Relaxed structures from a DFT study of an N vacancy near the interface of SiO2 on the polar faces of Al0.25Ga0.75N

They can include metastable forms and reference structures, such as a clean host or a free molecule. Learned potentials proposed many of the starting structures, and made any amorphous part.

A periodic cell (Al20Ga59H6N74O73Si33, net moment 1 μB), relaxed in HSE06:
265
Lattice="11.4786 0 0 -0.4415 11.4701 0 0.8757 -0.6175 24.9292" pbc="T T T"
N 8.515 7.177 0.48
N 2.314 8.841 0.456
N 4.637 11.071 0.598
N 9.413 4.164 0.697
N 3.312 5.722 0.737
N 0.176 6.448 0.718
N 5.44 7.941 0.697
N 6.247 4.903 0.761
N 10.77 9.57 0.847
N 7.8 10.345 0.841
N 1.897 0.419 0.88
N 10.384 1.144 0.934
N 7.231 1.917 0.882
N 1.046 3.399 0.861
N 4.148 2.697 0.968
Ga 10.31 7.717 1.235
Ga 4.106 9.308 1.208
Ga 3.759 0.851 1.331
Ga 8.038 5.414 1.259
Ga 1.933 7.035 1.278
Ga 7.256 8.528 1.268
Al 1.067 10.069 1.287
Ga 6.804 0.096 1.358
Ga 9.022 2.399 1.415
Ga 2.8 3.975 1.436
Ga 11.165 4.702 1.352
Al 5.033 6.186 1.389
Al 9.504 10.866 1.436
Al 0.605 1.66 1.466
Ga 5.918 3.183 1.522
N 8.034 5.457 3.248
N 10.29 7.725 3.211
N 7.214 8.507 3.21
N 4.124 9.231 3.23
N 1.12 9.983 3.204
N 6.781 0.1 3.306
N 3.742 0.854 3.302
N 0.639 1.648 3.327
N 11.174 4.694 3.295
N 5.02 6.262 3.308
N 1.981 7.015 3.26
N 9.464 10.805 3.306
N 8.979 2.412 3.357
N 5.912 3.229 3.433
N 2.82 4.002 3.365
Al 5.492 8.042 3.786
Ga 1.96 0.329 3.881
Ga 10.334 1.132 3.932
Ga 9.392 4.217 3.932
Al 3.264 5.754 3.926
Ga 0.172 6.485 3.883
Ga 8.532 7.226 3.885
Al 2.396 8.754 3.884
Ga 10.795 9.505 3.86
Ga 7.68 10.297 3.91
Ga 4.59 11.02 3.937
Ga 7.213 1.887 3.978
Ga 4.127 2.659 3.96
Ga 1.038 3.442 3.953
Al 6.319 5.001 3.952
N 1.94 0.331 5.826
N 6.276 5.027 5.843
N 3.187 5.713 5.811
N 8.498 7.257 5.832
N 2.416 8.719 5.805
N 10.782 9.511 5.806
N 10.318 1.12 5.863
N 7.173 1.854 5.909
N 4.109 2.631 5.896
N 0.979 3.435 5.88
N 9.419 4.224 5.876
N 0.171 6.454 5.854
N 7.646 10.348 5.858
N 4.603 10.955 5.898
Al 1.923 6.963 6.428
Ga 7.091 8.526 6.388
Ga 9.442 10.786 6.444
Al 6.765 0.087 6.48
Ga 3.703 0.817 6.484
Ga 0.613 1.616 6.471
Ga 8.973 2.4 6.455
Ga 5.879 3.212 6.498
Ga 2.765 3.935 6.465
Al 11.169 4.694 6.452
Ga 8.048 5.479 6.519
Ga 10.284 7.748 6.453
Al 4.152 9.178 6.48
Ga 1.062 10.023 6.45
Ga 4.927 6.33 6.566
N 11.171 4.656 8.335
N 1.919 6.944 8.331
N 6.752 0.099 8.373
N 3.666 0.87 8.436
N 0.64 1.562 8.413
N 8.969 2.376 8.373
N 5.855 3.215 8.45
N 2.796 3.9 8.399
N 10.259 7.762 8.396
N 7.097 8.468 8.401
N 4.173 9.217 8.38
N 1.062 10.076 8.414
N 9.431 10.756 8.377
N 8.018 5.432 8.468
N 5.038 6.207 8.575
Al 4.107 2.664 8.945
Ga 0.101 6.454 8.931
Ga 2.371 8.739 8.918
Al 1.946 0.354 9.037
Ga 10.298 1.09 8.964
Ga 7.2 1.898 9.017
Ga 1.017 3.376 9.034
Ga 9.403 4.159 9.012
Ga 7.642 10.26 8.97
Ga 4.558 11.03 9.022
Ga 3.253 5.659 9.06
Ga 8.485 7.236 9.074
Ga 10.766 9.525 9.063
Al 6.31 4.93 9.157
Al 5.41 7.981 9.153
N 4.076 2.71 10.783
N 10.287 1.103 10.867
N 9.421 4.094 10.924
N 0.135 6.478 10.852
N 2.345 8.671 10.854
N 7.68 10.272 10.893
N 1.977 0.371 10.987
N 7.246 1.898 10.964
N 0.976 3.295 10.977
N 3.176 5.704 11.044
N 8.512 7.233 11.019
N 4.52 11.007 11.009
N 6.308 4.911 11.116
N 5.331 8.066 11.145
N 10.813 9.566 11.06
Al 1.852 6.938 11.186
Ga 6.786 0.096 11.504
Ga 3.785 0.978 11.474
Al 0.534 1.525 11.544
Al 9.011 2.356 11.541
Ga 11.184 4.661 11.515
Ga 1.158 10.035 11.547
Ga 9.416 10.817 11.518
Ga 5.814 3.063 11.585
Ga 2.729 3.868 11.661
Ga 8.153 5.398 11.658
Ga 10.307 7.726 11.717
Ga 7.204 8.53 11.673
Al 3.931 9.319 11.656
Ga 4.961 6.202 11.799
O 5.085 1.993 13.041
O 2.698 9.708 13.11
O 11.707 0.936 13.159
O 9.31 2.127 13.231
H 2.774 3.723 13.182
O 11.393 5.147 13.246
H 10.508 7.839 13.237
O 6.932 -0.09 13.272
O 8.71 5.269 13.369
O 7.532 8.908 13.436
O 4.972 6.056 13.629
O 9.076 11.035 13.711
Si 10.293 1.074 13.936
Si 7.498 10.399 14.022
Si 10.095 5.24 14.181
Si 5.217 2.274 14.648
O 3.273 7.693 14.679
Si 3.01 9.273 14.692
O 6.387 3.418 14.785
O 4.387 10.052 14.934
Si 4.14 6.35 14.974
O 3.745 2.705 15.161
O 10.177 3.999 15.207
O 3.003 5.214 15.238
O 10.104 6.546 15.175
O 10.63 1.453 15.469
O 6.927 10.468 15.545
O 5.634 1.017 15.559
O 1.166 3.216 15.678
Si 2.695 3.736 15.821
O 1.878 9.557 15.812
O 7.762 5.582 15.896
Si 5.388 10.918 15.855
Si 11.077 2.941 15.993
Si 7.132 4.07 16.075
O 5.052 6.556 16.339
Si 8.956 6.659 16.287
O 8.646 8.255 16.525
O 8.153 3.007 16.736
O 10.919 9.655 16.653
O 5.945 4.257 17.165
Si 0.969 9.397 17.16
O 2.971 3.786 17.391
Si 9.473 9.386 17.354
O 4.922 10.579 17.356
O 10.636 3.045 17.56
O 8.605 10.73 17.635
Si 5.596 5.752 17.672
O 9.472 6.17 17.742
O 1.085 7.942 17.911
Si 9.085 2.959 18.069
O 1.436 10.541 18.231
O 6.925 6.268 18.497
Si 3.13 4.607 18.748
O 4.393 5.625 18.731
Si 5.388 -0.452 18.909
O 8.895 1.582 18.867
Si 8.437 5.768 18.92
O 9.88 8.91 18.851
Si 8.48 0.037 18.962
O 1.831 5.543 18.971
O 4.497 0.892 19.114
O 8.598 4.157 19.061
O 6.91 -0.062 19.191
Si 1.391 7.069 19.269
Si 1.694 -0.377 19.757
O 3.388 3.428 19.809
O 4.46 9.734 19.792
O 2.114 1.168 19.971
O 2.622 7.807 20.007
Si 3.593 1.852 20.076
Si 9.962 9.841 20.183
O 11.2 10.865 20.18
O 8.916 6.489 20.278
O 11.586 6.899 20.265
O 8.672 10.788 20.27
Si 3.279 9.102 20.711
O 2.149 10.251 20.8
Si 10.193 7.128 21.044
O 10.045 8.717 21.319
O 4.354 1.897 21.497
O 5.799 -0.242 22.104
O 3.65 8.657 22.236
Si 5.256 1.174 22.599
O 10.105 6.467 22.552
O 5.373 4.213 23.239
O 6.157 8.647 23.183
O 11.488 4.3 23.299
O 1.575 7.32 23.264
O 10.225 1.934 23.39
O 6.447 1.955 23.377
O 8.793 4.114 23.404
O 2.777 4.71 23.365
O 7.413 6.269 23.402
O 1.568 0.882 23.522
Ga 6.039 10.388 23.533
O 8.223 -0.554 23.57
O 4.692 6.623 23.562
O 8.75 8.338 23.586
Si 2.722 8.385 23.556
O 10.356 10.361 23.625
O 4.143 0.674 23.745
Ga 7.031 3.726 23.737
Ga 1.214 5.578 23.694
Si 8.972 6.749 23.673
O 2.043 9.872 23.686
Si 10.224 3.475 23.81
Si 6.166 7.244 23.849
Ga 11.299 0.604 23.884
Si 4.226 5.087 23.864
Si 8.886 9.87 24.002
Si 2.74 -0.046 24.052
H 8.065 1.274 24.788
H 1.949 2.763 24.767
H 11.594 9.05 24.757
H 5.122 2.11 24.885

A periodic cell (Al20Ga59H6N74O73Si33, charge -1), relaxed in HSE06:
265
Lattice="11.4786 0 0 -0.4415 11.4701 0 0.8757 -0.6175 24.9292" pbc="T T T"
N 2.236 8.86 0.4
N 8.457 7.2 0.501
N 4.594 11.11 0.545
N 9.371 4.175 0.691
N 3.272 5.748 0.725
N 0.124 6.466 0.704
N 5.385 7.962 0.673
N 6.205 4.923 0.758
N 10.707 9.581 0.847
N 7.743 10.331 0.841
N 1.84 0.431 0.854
N 10.335 1.146 0.943
N 7.19 1.925 0.868
N 4.094 2.73 0.946
N 1.008 3.414 0.862
Ga 4.029 9.348 1.135
Ga 10.255 7.729 1.246
Ga 6.758 0.101 1.346
Ga 3.706 0.88 1.293
Ga 11.124 4.717 1.345
Ga 7.997 5.426 1.266
Ga 1.888 7.053 1.261
Ga 7.167 8.527 1.323
Al 1.004 10.085 1.272
Ga 8.975 2.411 1.416
Ga 2.76 4.01 1.446
Al 4.991 6.216 1.398
Al 0.558 1.674 1.465
Ga 5.872 3.191 1.503
Al 9.437 10.867 1.454
N 3.988 9.315 3.08
N 8.008 5.457 3.244
N 1.94 7.026 3.237
N 10.229 7.726 3.217
N 1.032 10.009 3.18
N 6.74 0.097 3.288
N 3.676 0.899 3.257
N 0.587 1.664 3.325
N 11.142 4.703 3.284
N 4.991 6.284 3.307
N 7.084 8.487 3.275
N 9.377 10.796 3.323
N 8.939 2.418 3.351
N 5.877 3.221 3.405
N 2.788 4.042 3.375
Al 2.32 8.782 3.84
Ga 1.914 0.344 3.863
Ga 10.281 1.127 3.926
Ga 1.012 3.46 3.95
Ga 9.366 4.219 3.931
Al 6.294 4.992 3.942
Al 3.262 5.796 3.948
Ga 0.141 6.492 3.876
Ga 8.461 7.228 3.906
Al 5.276 8.131 3.857
Ga 10.73 9.509 3.859
Ga 7.588 10.255 3.947
Ga 4.521 11.061 3.882
Ga 7.174 1.88 3.968
Ga 4.091 2.682 3.95
N 2.292 8.732 5.749
N 1.902 0.343 5.808
N 6.365 4.859 5.812
N 3.315 5.814 5.84
N 0.192 6.432 5.844
N 10.727 9.503 5.801
N 4.559 11.12 5.831
N 10.279 1.078 5.856
N 7.193 1.786 5.896
N 4.09 2.666 5.885
N 1.006 3.451 5.877
N 9.451 4.191 5.871
N 8.52 7.223 5.852
N 7.526 10.151 5.906
Ga 4.234 9.172 6.138
Ga 0.584 1.624 6.441
Ga 8.961 2.38 6.447
Al 11.184 4.685 6.448
Al 1.948 6.979 6.409
Ga 10.299 7.718 6.434
Ga 1.019 10.026 6.419
Ga 9.356 10.733 6.426
Al 6.735 0.037 6.461
Ga 3.661 0.862 6.462
Ga 5.889 3.136 6.489
Ga 2.81 4.012 6.454
Ga 8.074 5.428 6.513
Ga 5.27 6.348 6.578
Al 7.127 8.316 6.558
N 11.176 4.644 8.333
N 1.93 6.929 8.32
N 4.211 9.164 8.274
N 6.751 0.073 8.357
N 3.654 0.858 8.429
N 0.621 1.566 8.383
N 8.962 2.362 8.367
N 5.86 3.181 8.45
N 2.805 3.894 8.394
N 10.264 7.729 8.381
N 1.048 10.059 8.39
N 9.411 10.747 8.359
N 8.029 5.402 8.475
N 7.152 8.448 8.46
N 5.064 6.166 8.608
Ga 2.415 8.736 8.832
Ga 10.288 1.077 8.941
Al 4.112 2.654 8.938
Ga 0.118 6.442 8.916
Ga 4.555 10.967 8.941
Al 1.918 0.345 8.962
Ga 7.196 1.866 9.011
Ga 1.028 3.371 9.015
Ga 9.41 4.137 9.015
Ga 3.282 5.65 9.039
Ga 10.738 9.499 9.005
Ga 7.637 10.245 8.978
Ga 8.508 7.194 9.102
Al 5.432 7.952 9.123
Al 6.323 4.895 9.172
N 10.284 1.087 10.848
N 4.082 2.675 10.793
N 0.148 6.466 10.841
N 2.355 8.676 10.8
N 1.93 0.345 10.912
N 9.433 4.075 10.932
N 7.67 10.261 10.899
N 7.253 1.87 10.956
N 0.988 3.281 10.964
N 3.186 5.69 11.045
N 8.526 7.199 11.043
N 10.765 9.535 11.002
N 4.514 10.966 10.958
N 6.324 4.881 11.133
Al 1.87 6.936 11.139
N 5.344 8.045 11.127
Ga 3.738 0.906 11.298
Ga 1.098 10.001 11.344
Ga 6.765 0.077 11.496
Al 0.526 1.518 11.512
Al 9.012 2.336 11.532
Ga 11.2 4.651 11.507
Ga 9.402 10.807 11.496
Ga 5.83 3.038 11.606
Ga 2.739 3.852 11.663
Ga 8.164 5.37 11.686
Ga 10.316 7.702 11.713
Ga 7.209 8.508 11.664
Al 3.945 9.28 11.66
Ga 4.975 6.19 11.787
O 11.723 0.942 13.134
O 5.226 2.071 13.097
O 2.885 9.534 13.145
O 9.321 2.122 13.227
H 2.785 3.7 13.185
O 11.414 5.14 13.239
H 10.557 7.849 13.225
O 6.914 -0.147 13.264
O 8.736 5.258 13.399
O 7.57 8.883 13.428
O 5.006 6.112 13.627
O 9.091 11.033 13.683
Si 10.314 1.07 13.918
Si 7.519 10.376 14.003
Si 10.131 5.232 14.194
Si 5.321 2.305 14.69
Si 3.107 9.248 14.752
O 6.451 3.478 14.881
O 3.392 7.689 14.94
Si 4.238 6.322 15.022
O 4.41 10.123 15.047
O 3.828 2.671 15.208
O 10.248 3.994 15.225
O 3.091 5.181 15.227
O 10.154 6.538 15.193
O 10.675 1.443 15.45
O 6.998 10.458 15.542
O 5.777 1.057 15.602
O 1.242 3.187 15.675
Si 2.77 3.715 15.826
O 1.881 9.564 15.784
Si 5.481 10.955 15.902
Si 11.15 2.92 15.986
O 7.855 5.553 15.987
Si 7.228 4.045 16.175
Si 9.034 6.654 16.332
O 5.193 6.439 16.368
O 8.688 8.244 16.558
O 10.928 9.685 16.678
O 8.262 2.963 16.781
Si 0.993 9.419 17.141
O 6.084 4.193 17.319
O 3.033 3.808 17.398
Si 9.491 9.39 17.39
O 5.08 10.627 17.424
O 10.745 3.011 17.566
Si 5.7 5.704 17.744
O 8.598 10.716 17.697
O 9.573 6.192 17.789
O 1.096 7.973 17.922
Si 9.205 2.936 18.106
O 1.476 10.571 18.2
O 7.019 6.253 18.567
Si 3.18 4.634 18.752
O 4.464 5.627 18.771
O 9.024 1.571 18.928
O 1.888 5.584 18.949
O 9.908 8.903 18.881
Si 5.461 -0.403 18.97
Si 8.532 0.046 19.037
Si 8.542 5.762 18.961
O 4.529 0.919 19.135
O 8.732 4.152 19.084
O 6.964 0.032 19.31
Si 1.432 7.099 19.271
Si 1.725 -0.349 19.722
O 3.4 3.457 19.82
O 4.518 9.765 19.823
O 2.125 1.202 19.932
O 2.668 7.849 19.986
Si 3.603 1.88 20.076
Si 10.016 9.834 20.208
O 11.236 10.879 20.151
O 9 6.481 20.326
O 11.654 6.893 20.299
O 8.717 10.765 20.329
Si 3.311 9.14 20.714
O 2.187 10.297 20.77
Si 10.268 7.128 21.096
O 10.146 8.722 21.348
O 4.33 1.925 21.509
O 5.766 -0.22 22.096
O 3.619 8.687 22.247
Si 5.224 1.189 22.609
O 10.132 6.483 22.609
O 5.327 4.207 23.24
O 1.515 7.334 23.211
O 6.14 8.659 23.154
O 11.464 4.283 23.295
O 10.173 1.937 23.391
O 6.418 1.966 23.382
O 8.758 4.123 23.392
O 2.738 4.744 23.354
O 7.397 6.281 23.391
O 1.511 0.914 23.509
O 4.679 6.627 23.527
Si 2.641 8.412 23.534
O 8.729 8.35 23.55
Ga 6.012 10.4 23.518
O 8.198 -0.546 23.561
O 1.958 9.901 23.638
O 10.319 10.368 23.637
O 4.089 0.685 23.729
Ga 6.995 3.747 23.743
Ga 1.164 5.596 23.684
Si 8.95 6.768 23.689
Si 10.185 3.48 23.808
Si 6.143 7.257 23.831
Ga 11.249 0.613 23.896
Si 4.191 5.106 23.856
Si 2.679 -0.027 24.03
Si 8.847 9.87 24.006
H 8.031 1.279 24.774
H 1.918 2.778 24.769
H 11.513 9.066 24.759
H 5.059 2.167 24.864

A periodic cell (Al20Ga59H6N74O73Si33, charge -1), relaxed in HSE06:
265
Lattice="11.4786 0 0 -0.4415 11.4701 0 0.8757 -0.6175 24.9292" pbc="T T T"
N 8.52 7.181 0.464
N 2.315 8.845 0.452
N 4.631 11.067 0.594
N 9.406 4.17 0.687
N 3.315 5.729 0.733
N 0.175 6.45 0.708
N 5.444 7.948 0.678
N 6.24 4.915 0.758
N 10.767 9.577 0.83
N 7.797 10.366 0.811
N 1.891 0.423 0.877
N 10.38 1.156 0.922
N 7.22 1.927 0.876
N 1.042 3.404 0.854
N 4.145 2.697 0.971
Ga 10.31 7.723 1.228
Ga 7.262 8.541 1.241
Ga 4.113 9.301 1.229
Ga 3.756 0.85 1.341
Ga 11.158 4.707 1.349
Ga 8.031 5.423 1.258
Ga 1.931 7.036 1.279
Al 1.064 10.071 1.286
Ga 6.796 0.104 1.356
Ga 9.011 2.406 1.41
Ga 2.798 3.98 1.433
Al 5.033 6.207 1.407
Al 9.499 10.874 1.421
Al 0.6 1.666 1.465
Ga 5.91 3.197 1.531
N 7.246 8.521 3.148
N 8.016 5.458 3.239
N 1.971 7.011 3.25
N 10.293 7.725 3.195
N 4.128 9.217 3.235
N 1.112 9.983 3.195
N 6.762 0.106 3.296
N 3.734 0.846 3.307
N 0.629 1.65 3.322
N 8.96 2.415 3.347
N 11.158 4.694 3.288
N 5.013 6.285 3.317
N 9.462 10.815 3.284
N 5.895 3.242 3.437
N 2.808 3.999 3.355
Ga 10.782 9.507 3.848
Ga 1.948 0.327 3.881
Ga 10.318 1.138 3.921
Ga 9.37 4.221 3.928
Al 3.256 5.754 3.933
Ga 0.165 6.484 3.881
Ga 8.527 7.23 3.863
Al 5.554 8.07 3.868
Al 2.39 8.748 3.883
Ga 7.673 10.304 3.889
Ga 7.189 1.892 3.978
Ga 4.112 2.657 3.965
Ga 1.026 3.447 3.95
Al 6.292 5.023 3.971
Ga 4.578 10.997 3.951
N 1.912 0.326 5.826
N 10.289 1.129 5.849
N 3.109 5.662 5.8
N 0.14 6.445 5.848
N 8.494 7.248 5.803
N 2.351 8.711 5.794
N 10.746 9.512 5.792
N 7.639 10.386 5.829
N 7.128 1.862 5.906
N 4.078 2.612 5.899
N 0.938 3.425 5.874
N 9.378 4.224 5.869
N 6.213 5.062 5.857
N 4.572 10.9 5.909
Ga 7.017 8.527 6.222
Ga 8.932 2.401 6.442
Al 11.13 4.689 6.441
Al 1.895 6.946 6.421
Ga 10.251 7.739 6.426
Ga 1.03 10.008 6.428
Ga 9.409 10.793 6.418
Al 6.73 0.078 6.461
Ga 3.689 0.787 6.476
Ga 0.578 1.614 6.451
Ga 5.837 3.24 6.497
Ga 2.728 3.915 6.463
Ga 7.995 5.491 6.504
Al 4.124 9.045 6.497
Ga 4.8 6.439 6.596
N 11.129 4.647 8.326
N 1.878 6.929 8.336
N 7.035 8.454 8.334
N 6.706 0.095 8.355
N 3.624 0.863 8.437
N 0.589 1.56 8.394
N 8.926 2.374 8.361
N 2.754 3.884 8.406
N 10.208 7.744 8.37
N 4.117 9.216 8.407
N 1.01 10.058 8.404
N 9.376 10.756 8.352
N 5.814 3.204 8.454
N 7.973 5.42 8.459
N 4.988 6.173 8.634
Ga 10.247 1.085 8.941
Al 4.071 2.658 8.946
Ga 0.055 6.448 8.913
Ga 2.33 8.724 8.913
Ga 7.581 10.232 8.92
Al 1.891 0.347 8.976
Ga 7.158 1.886 9.002
Ga 0.976 3.371 9.019
Ga 9.357 4.157 9
Ga 8.418 7.233 9.03
Ga 10.692 9.508 9.001
Ga 4.521 11.009 9.002
Ga 3.211 5.641 9.079
Al 5.365 7.961 9.128
Al 6.268 4.918 9.163
N 10.24 1.096 10.847
N 4.038 2.686 10.8
N 11.562 6.472 10.835
N 1.899 0.353 10.927
N 7.212 1.882 10.95
N 9.383 4.087 10.918
N 2.284 8.669 10.869
N 7.616 10.259 10.855
N 0.938 3.289 10.965
N 8.458 7.22 10.99
N 10.714 9.546 10.996
N 4.475 10.989 11
N 6.279 4.893 11.132
N 3.124 5.691 11.079
N 5.294 8.053 11.136
Al 1.797 6.927 11.198
Ga 3.704 0.927 11.356
Ga 1.037 10.019 11.366
Ga 6.735 0.087 11.491
Al 0.484 1.527 11.508
Al 8.97 2.349 11.526
Ga 11.146 4.657 11.498
Ga 9.344 10.812 11.468
Ga 5.791 3.05 11.6
Ga 7.158 8.52 11.65
Ga 2.687 3.849 11.679
Ga 8.12 5.393 11.661
Ga 10.242 7.712 11.682
Al 3.901 9.294 11.68
Ga 4.93 6.197 11.791
O 11.698 0.964 13.133
O 5.179 2.064 13.09
O 9.288 2.135 13.22
H 2.726 3.663 13.198
O 11.407 5.154 13.226
H 10.466 7.846 13.199
O 2.877 9.58 13.174
O 6.912 -0.127 13.258
O 8.731 5.297 13.368
O 7.548 8.898 13.408
O 4.975 6.11 13.631
O 9.076 11.041 13.665
Si 10.285 1.083 13.908
Si 7.511 10.388 13.992
Si 10.119 5.253 14.174
Si 5.296 2.297 14.684
Si 3.105 9.251 14.765
O 6.435 3.466 14.862
O 3.335 7.679 14.922
Si 4.205 6.325 15.023
O 4.447 10.066 15.064
O 3.81 2.668 15.216
O 10.228 4.007 15.2
O 3.072 5.175 15.244
O 10.145 6.551 15.182
O 10.64 1.456 15.442
O 7.01 10.475 15.537
O 5.748 1.042 15.587
O 1.22 3.189 15.671
Si 2.749 3.708 15.835
O 1.9 9.593 15.809
Si 5.489 10.947 15.903
Si 11.124 2.933 15.971
O 7.838 5.564 15.961
Si 7.21 4.054 16.15
Si 9.021 6.662 16.317
O 5.165 6.464 16.364
O 8.692 8.254 16.555
O 10.94 9.692 16.682
O 8.241 2.976 16.767
Si 1.003 9.43 17.157
O 6.062 4.208 17.287
O 3.006 3.788 17.41
Si 9.499 9.398 17.387
O 5.091 10.632 17.427
O 10.722 3.034 17.55
Si 5.683 5.715 17.729
O 8.603 10.722 17.693
O 9.557 6.188 17.77
O 1.115 7.977 17.921
Si 9.184 2.948 18.092
O 1.481 10.573 18.227
O 7.004 6.261 18.549
Si 3.175 4.622 18.757
O 4.455 5.621 18.763
O 9.013 1.581 18.913
Si 8.525 5.768 18.946
O 9.92 8.916 18.878
Si 5.469 -0.403 18.974
Si 8.536 0.054 19.032
O 1.888 5.579 18.956
O 4.536 0.919 19.139
O 8.706 4.158 19.076
O 6.97 0.031 19.317
Si 1.445 7.1 19.269
Si 1.739 -0.353 19.753
O 3.411 3.453 19.832
O 4.525 9.765 19.823
O 2.144 1.195 19.969
O 2.681 7.843 19.994
Si 3.621 1.877 20.093
Si 10.023 9.845 20.21
O 11.249 10.881 20.179
O 8.993 6.492 20.303
O 11.657 6.905 20.283
O 8.729 10.783 20.324
Si 3.33 9.13 20.723
O 2.2 10.282 20.795
Si 10.267 7.133 21.069
O 10.136 8.722 21.341
O 4.369 1.919 21.517
O 5.788 -0.238 22.116
O 3.668 8.671 22.247
Si 5.261 1.181 22.618
O 10.151 6.475 22.573
O 5.377 4.215 23.233
O 1.591 7.322 23.249
O 6.174 8.647 23.159
O 11.497 4.297 23.291
O 10.227 1.944 23.372
O 6.455 1.959 23.387
O 8.793 4.117 23.388
O 2.784 4.717 23.358
O 7.43 6.28 23.385
O 8.215 -0.547 23.538
O 1.569 0.885 23.509
O 4.702 6.624 23.546
Ga 6.034 10.381 23.541
Si 2.729 8.391 23.562
O 8.769 8.351 23.561
O 10.353 10.382 23.598
Ga 7.034 3.736 23.747
Ga 1.219 5.581 23.693
Si 8.988 6.761 23.667
O 2.045 9.879 23.676
O 4.139 0.686 23.75
Si 10.224 3.483 23.803
Si 6.175 7.247 23.839
Ga 11.299 0.619 23.879
Si 4.232 5.093 23.863
Si 8.884 9.887 23.98
Si 2.738 -0.041 24.052
H 11.595 9.055 24.74
H 8.045 1.287 24.782
H 1.943 2.768 24.761
H 5.121 2.107 24.889
